Simulation summary

rhodium(III) iodide (RhI3) (No. 2)
functional: r2SCAN+rVV10
formation energy: -0.30 eV/atom
measured: RhI3 (C2/m): formation enthalpy = -40 kcal/mol (298 K)

CoSn-type PtTl
functional: r²SCAN
formation energy: -0.17 eV/atom

Cs2CdGeTe4 (No. 121)
functional: r2SCAN+rVV10
formation energy: -0.76 eV/atom

KNa(NO2)2 (C2/m)
functional: r²SCAN
formation energy: -0.96 eV/atom

ScSbO4 (No. 13)
functional: r²SCAN
formation energy: -2.56 eV/atom

Ag2ZrCl6 (No. 162)
functional: r²SCAN
formation energy: -1.46 eV/atom

CaMgSbBr (P-3m1)
functional: HSE06+D3
formation energy: -1.35 eV/atom

NaBaAlH6 (No. 216)
functional: r²SCAN
formation energy: -0.41 eV/atom